zirconium nitride in Fm-3m (in uniaxial strain normal to (111), lateral lattice held) was studied in DFT (r2SCAN), where its small-strain constrained modulus equals 431 GPa.